Q: What does r2SCAN meta-GGA give for the hafnium-carbon pair (Hf_Si–C_Si) in α-quartz SiO₂ (#154) (charge state 0) (remark: such values missed their lab check)?
A: The O 1s binding energy shift relative to defect-free bulk in the initial-state approximation (single atom 3.1 Å from the defect centre) is -0.30 eV, the Si 2p binding energy shift relative to defect-free bulk in the initial-state approximation (single atom 3.2 Å from the defect centre) is 0.21 eV, the Si 2p binding energy shift relative to defect-free bulk in the initial-state approximation (single atom 3.5 Å from the defect centre) is 0.23 eV, the Si 2p binding energy shift relative to defect-free bulk in the initial-state approximation (single atom 3.7 Å from the defect centre) is -0.26 eV, the Si 2p binding energy shift relative to defect-free bulk in the initial-state approximation (single atom 3.8 Å from the defect centre) is 0.11 eV and the Si 2p binding energy shift relative to defect-free bulk in the initial-state approximation (single atom 4.1 Å from the defect centre) is -0.21 eV.

Q: What does r2SCAN meta-GGA give for the sodium-aluminum pair (Na_Zn–Al_Zn) in zincite (ZnO) (charge state 0) (remark: such values missed their lab check)?
A: The O 1s binding energy shift relative to defect-free bulk in the initial-state approximation (single atom 1.1 Å from the defect centre) is -0.35 eV, the O 1s core-electron binding energy shift ΔCEBE referenced to defect-free bulk (initial-state model, mean of 2 atoms at a distance of 2.4 Å from the defect centre) is 0.40 eV, the initial-state O 1s core-level binding-energy shift relative to the perfect crystal (single atom 2.7 Å from the defect center, lower value of the 2 inequivalent sites at that distance) is -0.86 eV, the initial-state chemical shift of the oxygen 1s binding energy, referenced to the perfect lattice, for the atom with the higher value of 2 distinct kinds lying 2.7 Å from the centre of the defect is -0.78 eV, the O 1s binding energy shift relative to defect-free bulk in the initial-state approximation (single atom 3.3 Å from the defect centre) is 0.39 eV and the initial-state O 1s core-level binding-energy shift relative to the perfect crystal (single atom 3.6 Å from the defect center, lower value of the 2 inequivalent sites at that distance) is -0.91 eV.

Task: estimate the r2SCAN meta-GGA result for the oxygen-silicon pair (Oᵢ–Si_Y) in bixbyite Y₂O₃ (defect charge +1, Y site with CN = 6, host d(Y–O) = 2.25–2.33 Å) (remark: such values missed their lab check).
Answer: O 1s binding energy shift relative to defect-free bulk in the initial-state approximation (single atom 3.1 Å from the defect centre) -0.20 eV, O 1s binding energy shift relative to defect-free bulk in the initial-state approximation (single atom 3.7 Å from the defect centre) 0.28 eV, O 1s binding energy shift relative to defect-free bulk in the initial-state approximation (single atom 3.8 Å from the defect centre) 0.20 eV and O 1s binding energy shift relative to defect-free bulk in the initial-state approximation (single atom 4.0 Å from the defect centre) 0.22 eV

Task: estimate the r2SCAN meta-GGA result for the vacancy-carbon pair (Va_O–C_O) in monoclinic HfO₂ (defect charge -2, O site with CN = 4, host d(O–Hf) = 2.14–2.25 Å) (remark: such values missed their lab check).
Answer: O 1s binding energy shift relative to defect-free bulk in the initial-state approximation (single atom 3.3 Å from the defect centre) -0.50 eV, O 1s binding energy shift relative to defect-free bulk in the initial-state approximation (single atom 3.9 Å from the defect centre) -0.31 eV, O 1s binding energy shift relative to defect-free bulk in the initial-state approximation (single atom 4.0 Å from the defect centre) -0.48 eV, O 1s binding energy shift relative to defect-free bulk in the initial-state approximation (single atom 4.7 Å from the defect centre) -0.53 eV and O 1s binding energy shift relative to defect-free bulk in the initial-state approximation (single atom 5.3 Å from the defect centre) -0.59 eV

Q: What does r2SCAN meta-GGA give for N on O's site in HfZrO4 (Pc) (polar orthorhombic phase, Hf and Zr in alternate (001) planes, charge +1, on the O site with 2 Hf at 2.04 to 2.13 Å and 1 Zr at 2.17 Å) (remark: such values missed their lab check)?
A: The O 1s binding energy shift relative to defect-free bulk in the initial-state approximation (single atom 1.5 Å from the defect centre) is 1.98 eV, the oxygen 1s initial-state chemical shift in binding energy, referenced to the perfect lattice and averaged over the 2 atoms in the lower-valued of 2 distinct sets lying 2.7 Å from the centre of the defect is 0.05 eV, the initial-state chemical shift of the oxygen 1s binding energy, referenced to the perfect lattice, for the atom with the higher value of 2 distinct kinds lying 2.7 Å from the centre of the defect is 0.19 eV, the O 1s binding energy shift relative to defect-free bulk in the initial-state approximation (single atom 2.8 Å from the defect centre) is 0.03 eV, the O 1s binding energy shift relative to defect-free bulk in the initial-state approximation (single atom 2.9 Å from the defect centre) is 0.30 eV and the oxygen 1s initial-state chemical shift in binding energy, referenced to the perfect lattice and averaged over the 2 atoms in the lower-valued of 2 distinct sets lying 3.1 Å from the centre of the defect is 0.10 eV.

Q: What does r2SCAN meta-GGA give for a native zirconium interstitial (Zrᵢ) in baddeleyite (ZrO₂) (charge state +4) (remark: such values missed their lab check)?
A: The O 1s binding energy shift relative to defect-free bulk in the initial-state approximation (single atom 2.5 Å from the defect centre) is 0.96 eV, the O 1s binding energy shift relative to defect-free bulk in the initial-state approximation (single atom 3.3 Å from the defect centre) is 0.69 eV, the O 1s binding energy shift relative to defect-free bulk in the initial-state approximation (single atom 3.4 Å from the defect centre) is 0.56 eV, the initial-state O 1s core-level binding-energy shift relative to the perfect crystal (single atom 4.0 Å from the defect center, lower value of the 2 inequivalent sites at that distance) is 1.05 eV, the initial-state chemical shift of the oxygen 1s binding energy, referenced to the perfect lattice, for the atom with the higher value of 2 distinct kinds lying 4.0 Å from the centre of the defect is 1.15 eV and the O 1s binding energy shift relative to defect-free bulk in the initial-state approximation (single atom 4.4 Å from the defect centre) is 1.12 eV.

Q: What does r2SCAN meta-GGA give for a nickel interstitial defect (Niᵢ) in corundum (Al₂O₃) (charge state 0) (remark: such values missed their lab check)?
A: The O 1s binding energy shift relative to defect-free bulk in the initial-state approximation (single atom 2.8 Å from the defect centre) is 0.04 eV, the O 1s binding energy shift relative to defect-free bulk in the initial-state approximation (single atom 3.4 Å from the defect centre) is 0.19 eV, the O 1s binding energy shift relative to defect-free bulk in the initial-state approximation (single atom 3.8 Å from the defect centre) is 0.24 eV, the O 1s binding energy shift relative to defect-free bulk in the initial-state approximation (single atom 3.9 Å from the defect centre) is 0.15 eV and the O 1s binding energy shift relative to defect-free bulk in the initial-state approximation (single atom 4.0 Å from the defect centre) is 0.13 eV.